formula & method & remark & result \\
\hline
N2 at an sulfur site in freestanding monolayer 2H-WS2 & rev-vdW-DF2 & - & stable charge state at midgap Fermi level 0.00 e \\
an adatom of Ti on free-standing monolayer 2H-MoS2 & r2SCAN+rVV10 & - & stable charge state at midgap Fermi level 0.00 e \\
O substitutional at the Se site of freestanding single-layer GaSe & r2SCAN+rVV10 & - & stable charge state at midgap Fermi level 0.00 e \\
Sn-substitutional S in freestanding ML 1T-SnS2 & hybrid DFT (HSE06) & a further charge may be stable; a charge is only barely stable & stable charge state at midgap Fermi level 0.00 e; stable charge state, max. 2 e; most negative thermodynamically stable charge -1 e \\
Au_ad on free-standing ML β-As & dielectric-dependent range-separated hybrid r2SCAN & - & stable charge state at midgap Fermi level 0.00 e; stable charge state, max. 1 e; most negative thermodynamically stable charge -1 e \\
W-site Fe in free-standing 2H-WSe2 single layer & dielectric-dependent range-separated hybrid r2SCAN & - & stable charge state at midgap Fermi level 0.00 e; stable charge state, max. 1 e; most negative thermodynamically stable charge -2 e \\
free-standing hexagonal BN monolayer with one N atom replaced by Ge & dielectric-dependent range-separated hybrid r2SCAN & - & stable charge state at midgap Fermi level 0.00 e; stable charge state, max. 1 e; most negative thermodynamically stable charge -1 e \\
substitutional Y on the Pd site in a freestanding pentagonal PdSe2 monolayer & r2SCAN+rVV10 & - & stable charge state at midgap Fermi level 0.00 e \\